With r²SCAN, we obtain for ordered Ta₁.₅Nb₀.₅GaB (space group P3m1, trigonal) a Ta 5d partial density of states at the Fermi level per eV per Ta atom of 0.34, a Nb 4d partial density of states at the Fermi level per eV per Nb atom of 0.38, a Ga 4s partial density of states at the Fermi level per eV per Ga atom of 0.006, a Ga 4p partial density of states at the Fermi level per eV per Ga atom of 0.11 and a B 2p partial density of states at the Fermi level per eV per B atom of 0.022.
With r²SCAN, we obtain for ordered SrIr₂Sb₀.₅As₁.₅ (space group P4̄m2, tetragonal) a Sr 4d partial density of states at the Fermi level per eV per Sr atom of 0.32, an Ir 5d partial density of states at the Fermi level per eV per Ir atom of 0.49, a Sb 5s partial density of states at the Fermi level per eV per Sb atom of 0.073, a Sb 5p partial density of states at the Fermi level per eV per Sb atom of 0.32, an As 4s partial density of states at the Fermi level per eV per As atom of 0.057 and an As 4p partial density of states at the Fermi level per eV per As atom of 0.26.
With r²SCAN, we obtain for Ce5N4F (space group C2/m) a Ce 5d partial density of states at the Fermi level per eV per Ce atom of 0.31, a Ce 4f partial density of states at the Fermi level per eV per Ce atom of 0.73, a N 2p partial density of states at the Fermi level per eV per N atom of 0.026 and a F 2p partial density of states at the Fermi level per eV per F atom of 0.012.
Calculations on Ir₄Sr₂Ge₃As (space group P4̄m2, tetragonal) with r²SCAN yield a Sr 4d partial density of states at the Fermi level per eV per Sr atom of 0.38, an Ir 5d partial density of states at the Fermi level per eV per Ir atom of 0.44, a Ge 4s partial density of states at the Fermi level per eV per Ge atom of 0.042, a Ge 4p partial density of states at the Fermi level per eV per Ge atom of 0.28, an As 4s partial density of states at the Fermi level per eV per As atom of 0.024 and an As 4p partial density of states at the Fermi level per eV per As atom of 0.51.
Calculations on Sn₂Al₃FeY₃ (space group P6̄2m, hexagonal) with r²SCAN yield an Y 4d partial density of states at the Fermi level per eV per Y atom of 0.20, a Fe 3d partial density of states at the Fermi level per eV per Fe atom of 0.67, an Al 3p partial density of states at the Fermi level per eV per Al atom of 0.033, a Sn 5s partial density of states at the Fermi level per eV per Sn atom of 0.001 and a Sn 5p partial density of states at the Fermi level per eV per Sn atom of 0.074.
With r²SCAN, we obtain for Cu₆BiS₆ (space group Cm, monoclinic) a Bi 6s partial density of states at the Fermi level per eV per Bi atom of 0.16, a Bi 6p partial density of states at the Fermi level per eV per Bi atom of 0.051, a Cu 3d partial density of states at the Fermi level per eV per Cu atom of 0.50 and a S 3p partial density of states at the Fermi level per eV per S atom of 0.68.
Calculations on Sn₂CuNi (space group Pmma, orthorhombic) with r²SCAN yield a Ni 3d partial density of states at the Fermi level per eV per Ni atom of 0.51, a Cu 3d partial density of states at the Fermi level per eV per Cu atom of 0.11, a Sn 5s partial density of states at the Fermi level per eV per Sn atom of 0.083 and a Sn 5p partial density of states at the Fermi level per eV per Sn atom of 0.38.
Calculations on RhWTa₂ (space group P4/mmm, tetragonal) with r²SCAN yield a Ta 5d partial density of states at the Fermi level per eV per Ta atom of 0.61, a W 5d partial density of states at the Fermi level per eV per W atom of 0.33 and a Rh 4d partial density of states at the Fermi level per eV per Rh atom of 0.62.
With r²SCAN, we obtain for InAuSc (space group P6̄2c, hexagonal) a Sc 3d partial density of states at the Fermi level per eV per Sc atom of 0.49, an Au 5d partial density of states at the Fermi level per eV per Au atom of 0.042, an In 5s partial density of states at the Fermi level per eV per In atom of 0.018 and an In 5p partial density of states at the Fermi level per eV per In atom of 0.19.
Calculations on V₄SiC₃ (space group P6₃/mmc, hexagonal) with r²SCAN yield a V 3d partial density of states at the Fermi level per eV per V atom of 1.20, a Si 3p partial density of states at the Fermi level per eV per Si atom of 0.34 and a C 2p partial density of states at the Fermi level per eV per C atom of 0.12.
With r²SCAN, we obtain for Pd4Cu (space group I4/mmm) a Pd 4d partial density of states at the Fermi level per eV per Pd atom of 1.41 and a Cu 3d partial density of states at the Fermi level per eV per Cu atom of 0.42.
Calculations on TaCaSr₂O₆ (space group P2₁/c, monoclinic) with r²SCAN yield a Sr 4d partial density of states at the Fermi level per eV per Sr atom of 0.047, a Ca 3d partial density of states at the Fermi level per eV per Ca atom of 0.034, a Ta 5d partial density of states at the Fermi level per eV per Ta atom of 0.012 and an O 2p partial density of states at the Fermi level per eV per O atom of 0.66.
Calculations on Zn₈Cu₂Pd (space group Imm2, orthorhombic) with r²SCAN yield a Pd 4d partial density of states at the Fermi level per eV per Pd atom of 0.14, a Cu 3d partial density of states at the Fermi level per eV per Cu atom of 0.074 and a Zn 3d partial density of states at the Fermi level per eV per Zn atom of 0.006.
With r²SCAN, we obtain for Pt₆Ni₂Mo (space group C2/m, monoclinic) a Mo 4d partial density of states at the Fermi level per eV per Mo atom of 0.90, a Ni 3d partial density of states at the Fermi level per eV per Ni atom of 0.91 and a Pt 5d partial density of states at the Fermi level per eV per Pt atom of 0.75.
With r²SCAN, we obtain for fluorite-type NiSi₂ a Ni 3d partial density of states at the Fermi level per eV per Ni atom of 0.31 and a Si 3p partial density of states at the Fermi level per eV per Si atom of 0.097.
Calculations on GaMgY₂ (space group P4/mmm, tetragonal) with r²SCAN yield an Y 4d partial density of states at the Fermi level per eV per Y atom of 0.75, a Ga 4s partial density of states at the Fermi level per eV per Ga atom of 0.012 and a Ga 4p partial density of states at the Fermi level per eV per Ga atom of 0.21.
Calculations on Al₆AgBa (space group P4/mmm, tetragonal) with r²SCAN yield a Ba 5d partial density of states at the Fermi level per eV per Ba atom of 0.34, an Ag 4d partial density of states at the Fermi level per eV per Ag atom of 0.059 and an Al 3p partial density of states at the Fermi level per eV per Al atom of 0.23.
Calculations on CrPdO₂ (space group R3̄m, rhombohedral) with r2SCAN+U yield a Pd 4d partial density of states at the Fermi level per eV per Pd atom of 0.33, a Cr 3d partial density of states at the Fermi level per eV per Cr atom of 0.022 and an O 2p partial density of states at the Fermi level per eV per O atom of 0.033.
With r²SCAN, we obtain for Ag₃MgSc₂ (space group P4/mmm, tetragonal) a Sc 3d partial density of states at the Fermi level per eV per Sc atom of 1.19 and an Ag 4d partial density of states at the Fermi level per eV per Ag atom of 0.066.
Calculations on Y₄BBr₆ (space group Pbam, orthorhombic) with r2SCAN+rVV10 yield an Y 4d partial density of states at the Fermi level per eV per Y atom of 0.70, a B 2p partial density of states at the Fermi level per eV per B atom of 0.064 and a Br 4p partial density of states at the Fermi level per eV per Br atom of 0.031.
With r²SCAN, we obtain for Sr2PtCu (space group Amm2) a Sr 4d partial density of states at the Fermi level per eV per Sr atom of 0.38, a Pt 5d partial density of states at the Fermi level per eV per Pt atom of 0.14 and a Cu 3d partial density of states at the Fermi level per eV per Cu atom of 0.052.
Calculations on Zr₂HfN (space group Immm, orthorhombic) with r²SCAN yield a Hf 5d partial density of states at the Fermi level per eV per Hf atom of 0.47, a Zr 4d partial density of states at the Fermi level per eV per Zr atom of 0.58 and a N 2p partial density of states at the Fermi level per eV per N atom of 0.049.
With r²SCAN, we obtain for GaMn₄GeC₂ (space group P6̄m2, hexagonal) a Mn 3d partial density of states at the Fermi level per eV per Mn atom of 0.41, a Ga 4s partial density of states at the Fermi level per eV per Ga atom of 0.014, a Ga 4p partial density of states at the Fermi level per eV per Ga atom of 0.15, a Ge 4s partial density of states at the Fermi level per eV per Ge atom of 0.018, a Ge 4p partial density of states at the Fermi level per eV per Ge atom of 0.12 and a C 2p partial density of states at the Fermi level per eV per C atom of 0.046.
Calculations on CuIrSr (space group Imma, orthorhombic) with r²SCAN yield a Sr 4d partial density of states at the Fermi level per eV per Sr atom of 0.35, an Ir 5d partial density of states at the Fermi level per eV per Ir atom of 0.79 and a Cu 3d partial density of states at the Fermi level per eV per Cu atom of 0.12.
With r²SCAN, we obtain for Ga₃PdY₃Ge₂ (space group P6̄2m, hexagonal) an Y 4d partial density of states at the Fermi level per eV per Y atom of 0.55, a Pd 4d partial density of states at the Fermi level per eV per Pd atom of 0.29, a Ga 4s partial density of states at the Fermi level per eV per Ga atom of 0.078, a Ga 4p partial density of states at the Fermi level per eV per Ga atom of 0.22, a Ge 4s partial density of states at the Fermi level per eV per Ge atom of 0.038 and a Ge 4p partial density of states at the Fermi level per eV per Ge atom of 0.16.
With r²SCAN, we obtain for NiNbTi₂ (space group P4/mmm, tetragonal) a Ti 3d partial density of states at the Fermi level per eV per Ti atom of 1.17, a Nb 4d partial density of states at the Fermi level per eV per Nb atom of 0.98 and a Ni 3d partial density of states at the Fermi level per eV per Ni atom of 0.47.
Calculations on Pd₂ScSi₂ (space group I4/mmm, tetragonal) with r²SCAN yield a Sc 3d partial density of states at the Fermi level per eV per Sc atom of 0.80, a Pd 4d partial density of states at the Fermi level per eV per Pd atom of 0.39 and a Si 3p partial density of states at the Fermi level per eV per Si atom of 0.34.
Calculations on Bi₄AuPt₃Sr₂ (space group P4̄m2, tetragonal) with r2SCAN+rVV10 yield a Sr 4d partial density of states at the Fermi level per eV per Sr atom of 0.27, a Pt 5d partial density of states at the Fermi level per eV per Pt atom of 0.26, an Au 5d partial density of states at the Fermi level per eV per Au atom of 0.090, a Bi 6s partial density of states at the Fermi level per eV per Bi atom of 0.052 and a Bi 6p partial density of states at the Fermi level per eV per Bi atom of 0.40.
With r²SCAN, we obtain for ordered SrGe₀.₅Si₀.₅ (space group P2₁/m, monoclinic) a Sr 4d partial density of states at the Fermi level per eV per Sr atom of 0.33, a Ge 4s partial density of states at the Fermi level per eV per Ge atom of 0.025, a Ge 4p partial density of states at the Fermi level per eV per Ge atom of 0.14 and a Si 3p partial density of states at the Fermi level per eV per Si atom of 0.14.
With r2SCAN+U, we obtain for BiMn2OsO8 (space group Cmmm) a Bi 6s partial density of states at the Fermi level per eV per Bi atom of 0.087, a Bi 6p partial density of states at the Fermi level per eV per Bi atom of 0.017, a Mn 3d partial density of states at the Fermi level per eV per Mn atom of 0.40, an Os 5d partial density of states at the Fermi level per eV per Os atom of 0.28 and an O 2p partial density of states at the Fermi level per eV per O atom of 0.13.
Calculations on Zn₃Ni₄Ta (space group P4/mmm, tetragonal) with r²SCAN yield a Ta 5d partial density of states at the Fermi level per eV per Ta atom of 0.90, a Ni 3d partial density of states at the Fermi level per eV per Ni atom of 0.52 and a Zn 3d partial density of states at the Fermi level per eV per Zn atom of 0.009.
Calculations on ZrRh3Ga2 (space group P-3m1) with r²SCAN yield a Zr 4d partial density of states at the Fermi level per eV per Zr atom of 0.58, a Rh 4d partial density of states at the Fermi level per eV per Rh atom of 0.72, a Ga 4s partial density of states at the Fermi level per eV per Ga atom of 0.015 and a Ga 4p partial density of states at the Fermi level per eV per Ga atom of 0.34.